## α-cristobalite SiO2(101) surface with 4.9 single silanol groups per nm², band of the Hf-Cl stretch of Cl bonded to Hf (the higher in wavenumber of 2 such; one mode per cell) at the reacting site after the step Ge-O-H* + HfCl4 → Ge-O-HfCl3* + HCl (earlier: GeCl4 binds at O-H and loses Cl as HCl, then H2O replaces the grafted group's Cl with OH, releasing HCl (three times)), computational cell 1.6 nm² in area
rev-vdW-DF2 results
remark: not checked against measurements; the product may have lower forms; less sure, as it couples to atoms that were held
infrared intensity (per cell, field normal to the surface): 32 km/mol